| Compound | Method | Remark | Transition level ε(1+/0) measured from the VBM [eV] | Fermi-level position of the +1/0 charge-state transition, with the vacuum level as zero [eV] | Transition level ε(0/1−) measured from the VBM [eV] | Fermi-level position of the 0/-1 charge-state transition, with the vacuum level as zero [eV] |
|---|---|---|---|---|---|---|
| adjacent Sb_B + H_ads pair in freestanding 1L h-BN | dielectric-dependent range-separated hybrid r²SCAN | such values missed their lab check | 2.76 | -5.09 | 5.73 | -2.12 |